PET-OMat-S (machine-learned potential) run on Ti4NbN5 (space group I4/m, #87) finished: ΔHf = -1.61 eV/atom
LDA run on Pb3C2Ge (space group P3m1, #156) finished: ΔHf = 1.17 eV/atom
PBEsol run on ordered PdGe0.5Si0.5 (space group P21/m, #11) finished: ΔHf = -0.56 eV/atom
SevenNet-0 (machine-learned potential) run on LaLuCO (space group R3m, #160) finished: ΔHf = -1.66 eV/atom
PET-OMat-S (machine-learned potential) run on In2Ga3As2Sb3 (space group Cm, #8) finished: ΔHf = -0.16 eV/atom
LDA run on In3Ga3PAs5 (space group Pmm2, #25) (remark: doubtful: it includes the strain energy of another functional's geometry) finished: ΔHf = -0.24 eV/atom
PBEsol run on InAlPSb (space group P-4m2) finished: ΔHf = -0.17 eV/atom
LAK run on ordered GeSe0.5Te0.5 (space group P4/mmm, #123) finished: ΔHf = 0.09 eV/atom
PBEsol run on BiRuO3 (space group R3c, #161) finished: ΔHf = -0.99 eV/atom
MACE-MPA-0 (machine-learned potential) run on Fe2CoPd (space group Amm2) finished: ΔHf = 0.02 eV/atom
PBEsol run on LuTaO4 (space group P21, #4) (remark: doubtful) finished: ΔHf = -3.25 eV/atom
PBE+U run on KFe3Al8O17 (space group Cm, #8) finished: ΔHf = -2.90 eV/atom
rVV10 run on B4N3As (space group Amm2, #38) finished: ΔHf = -0.28 eV/atom
r2SCAN run on SiWO5 (space group Pm, #6) (remark: doubtful: it includes the strain energy of another functional's geometry) finished: ΔHf = -2.32 eV/atom
MACE-MPA-0 (machine-learned potential) run on Zr4CN3 (space group Pm-3m, #221) finished: ΔHf = -1.58 eV/atom
rVV10 run on ZnGe2SnO5 (space group P3m1) finished: ΔHf = -1.26 eV/atom
PBE run on ThCr2Si2-type LaCo2P2 (space group I4/mmm, #139) (remark: doubtful: it includes the strain energy of another functional's geometry) finished: ΔHf = -1.01 eV/atom
MACE-MPA-0 (machine-learned potential) run on CaCNAs (space group R3m, #160) finished: ΔHf = -0.36 eV/atom
PET-MAD-S 1.6 (machine-learned potential) run on NbMo3N4 (space group C2/m) finished: ΔHf = -0.68 eV/atom
PBE run on GeRuSe4 (space group Cmmm, #65) finished: ΔHf = 0.01 eV/atom
PET-OMAD-S (machine-learned potential) run on GaN (space group P63/mmc, #194) (remark: doubtful: it includes the strain energy of another functional's geometry) finished: ΔHf = -0.17 eV/atom; vs experiment: GaN (P63mc): formation enthalpy = -37.7 kcal/mol (standard heat of formation extracted from N2 equilibrium pressure curve, equilibrium N2 pressure)
PET-OMat-S (machine-learned potential) run on ZnMnTe2 (space group Pmmm, #47) finished: ΔHf = -0.14 eV/atom
PBE run on Ba2ZrTiO6 (space group Pmm2, #25), relaxed from Pm (remark: doubtful: it includes the strain energy of another functional's geometry) finished: ΔHf = -3.17 eV/atom
MACE-MPA-0 (machine-learned potential) run on Si2Bi2O (space group I4/mmm, #139) finished: ΔHf = -0.28 eV/atom